Ag2Zn(SCN)4 [C2/c]
functional: HSE06
calculated band gap: 4.2 eV

SmCrTeO6 [P-31c]
functional: r²SCAN+U+rVV10
remark: 4f moments left out
net magnetic moment: 0.0 μB/atom

Ba3V2O8 [R-3m]
functional: r²SCAN+rVV10
density: 5.25 g/cm³
energy above competing phases: -151 meV/atom
cohesive energy: 6.22 eV/atom
experimental value: density 5.2 g/cm³ (Sr3(PO4)2 type, single crystal, X-ray density, X-ray diffraction)

MgHgSeS [R3m], interstitial Cu
functional: a hydrogen-like model (on r²SCAN+rVV10's band mass)
remark: a hydrogen-like estimate
defect's donor level, below the conduction-band bottom: 0.01 eV
defect's deepest level, from the nearer band edge: 0.01 eV

omega-Zr [P6/mmm]
functional: r2SCAN
formation energy: 0.0 eV/atom

ordered Sn0.5Ge0.5O2 [Cmmm], interstitial Cu
functional: r²SCAN, against HSE06's band edges
defect's deepest level, from the nearer band edge: 0.65 eV

TiSn4O10 [P-1], (112)-oriented surface
functional: r2SCAN
ionization energy: 7.6 eV

Ba6Nb5S17 [P1]
functional: r2SCAN
volume: 25 Å³/atom

Sr4Zn3Al [Pmm2]
functional: r2SCAN
volume: 32 Å³/atom

CuHg2BS4 [I-4]
functional: r²SCAN+rVV10
bulk modulus: 85 GPa

Gd3Sc5O12 [Ia-3d]
functional: r2SCAN
shear modulus: 65 GPa
Young's modulus: 171 GPa

pyrochlore bismuth iridate
functional: PBEsol
density: 11.10 g/cm³
energy above competing phases: -17 meV/atom
states at Fermi level: 0.38 per eV per atom